Computed values

formula; symmetry; case; functional; remark; result
cubic Sc₂RuNi; No. 225; (110) surface, d_slab = 4.4 Å; r²SCAN; doubtful; near-Fermi-level density of states (DOS, window half-width ≈ 0.2 eV) 0.591 states/eV per atom
L12 VRh₃; -; (311) surface, d_slab = 6.8 Å; r²SCAN; -; near-Fermi-level density of states (DOS, window half-width ≈ 0.2 eV) 1.061 states/eV per atom
tetragonal Zr₂Ti₂CrN₅; No. 107; (110) surface, d_slab = 8.7 Å; MS-B86bl; not the ground state; vacuum work function 2.32 eV
tetragonal Co₃Ni; No. 139; (100) surface, d_slab = 5.2 Å; EAM (force field); -; γ_surf 2.04 J/m²
hexagonal Hf₅Ge₄; No. 193; neutral V_Ge (8-fold site), 36 atoms per supercell; r²SCAN; -; "average outward movement of the atoms coordinating the defect site -0.059 Å; maximum host-atom displacement Δr_max 0.076 Å"
Be6CdHgS8; F-43m; -; PBEsol; -; theoretical band gap 2.53 eV
Y8CoAg2; C2/m; -; WC; -; average volume per atom 25.6 Å³ per atom
cubic Ti₄SnTe₈; No. 216; (001) surface, d_slab = 5.6 Å; HSEsol; -; largest atomic spin magnetic moment 0.552 μ_B
L12-ordered AgCu₃; -; -; PBEsol; doubtful; ⟨vF⟩ 8.434 10⁵ m/s
orthorhombic Zr₃CoGe₂; No. 62; (100) surface, d_slab = 10.6 Å; HSE06; -; near-Fermi-level density of states (DOS, window half-width ≈ 0.2 eV) 0.473 states/eV per atom
hexagonal Co₃Pd; No. 194; (0001) surface, d_slab = 8.2 Å; r²SCAN; -; vacuum work function 4.83 eV
Ni4Cu3; I4/mmm; neutral Cu vacancy (next to 8 Cu and 4 Ni), 35-atom cell; r²SCAN; -; "average outward movement of the atoms coordinating the defect site -0.031 Å; maximum host-atom displacement Δr_max 0.041 Å"
orthorhombic ZrNb₂VN₄; No. 25; -; r²SCAN; -; near-Fermi-level density of states (DOS, window half-width ≈ 0.4 eV) 0.389 states/eV per atom
orthorhombic BaTiO₃; No. 38; Ru_Ti, site fraction 1/6; r²SCAN; -; substitution energy 6.91 eV
hexagonal Au₂Zn₃Sn₂; No. 194; neutral Auᵢ, 42-atom supercell, referenced to the pure elements; PBEsol; doubtful: a label or description may not fit the structure that was computed; formation energy 0.49 eV
tetragonal Au₂CuIn₂Sn; No. 115; Pd_Cu, site fraction 1/4; PBEsol; -; substitution energy -0.58 eV
tetragonal WMoSi₂; No. 99; -; PET-OMat-S (machine-learned potential); without LO-TO splitting; highest optical phonon frequency at Γ 379 cm^-1
monoclinic HfTi₃Zr₈N₄; No. 12; -; optB88-vdW; doubtful: it includes the strain energy of another functional's geometry; mixing energy relative to HfZr₂N and TiZr₂N in the Immm structure 7.718 meV/atom
trigonal Y₃SeS₂; No. 164; -; OFR2; -; near-Fermi-level density of states (DOS, window half-width ≈ 0.4 eV) 0.472 states/eV per atom
monoclinic BaSb₃; No. 12; P_Sb (3-fold site), site fraction 1/24; optB88-vdW; -; near-Fermi-level density of states (DOS, window half-width ≈ 0.4 eV) 0.197 states/eV per atom
tetragonal Cs₂SeF₄Cl₂; No. 87; -; LDA; doubtful; electron effective mass 3.06 m0
Na2B2Se7; P-1; neutral O interstitial, 44-atom cell, from the pure elements; MACE-MPA-0+D3(BJ) (machine-learned potential); -; formation energy -1.66 eV
tetragonal Sr₃Sn₄Sb; No. 140; neutral Sb_Sn, 32-atom supercell, referenced to the pure elements; optB88-vdW; doubtful: it includes the strain energy of another functional's geometry; formation energy -0.37 eV
orthorhombic CaNiGa₂; No. 63; (001) surface, d_slab = 10.3 Å; r²SCAN; -; near-Fermi-level density of states (DOS, window half-width ≈ 0.2 eV) 0.492 states/eV per atom
trigonal In₄P₂AsSb; No. 156; (112̄0) surface, d_slab = 6.4 Å; HSE06; -; theoretical lowest direct bandgap 1.510 eV
gittinsite (CaZrSi₂O₇); -; B_Si, site fraction 1/6; mTASK; -; "total magnetization of the cell 1 μ_B; largest atomic spin magnetic moment 0.719 μ_B"
tetragonal MgScZr; No. 107; (110) surface, d_slab = 11.3 Å; LDA; -; vacuum work function 2.95 eV
cubic CsBaIrH₆; No. 216; -; r²SCAN; -; a 8.378 Å
BaSrMn2F12; R-3m; -; SOGGA11; -; largest atomic spin magnetic moment 2.669 μ_B
monoclinic Ag₂B₂SSe₃; No. 5; (100) surface, d_slab = 4.5 Å; vdW-DF-cx; doubtful: it includes the strain energy of another functional's geometry; γ_surf 0.89 J/m²
ZnMoO4; P2/c; V substituting for Zn, 1 in 4; PBEsol; -; substitution energy -1.44 eV
trigonal RbCrVCl₆; No. 149; (112̄0) surface, d_slab = 6.2 Å; HSE06; -; E_vac − E_VBM 6.79 eV